Within BLYP, cubic strontium hafnate (P = 10 GPa) is found to have a lowest zone-centre optic mode frequency (negative when imaginary) of 45.86 1/cm, a mean clamped-ion dielectric constant of 4.261, an orientationally averaged refractive index in the long-wavelength limit of 2.064 and a n$_e$ − n$_o$ of 0.000.

zinc selenide (P4$_2$/mnm, tetragonal) was studied in r2SCAN, where its crystallographic density D$_x$ equals 5.014 g/cm3, its mean nearest-neighbour (NN) spacing equals 2.428 Å, its unit-cell edge length a equals 6.889 Å, its cell length c equals 4.029 Å and its avg. distance from Zn to its 4 NNs equals 2.458 Å. When ZnSe (F-43m) is measured, the density is 5.27 g/cm³ (300 K).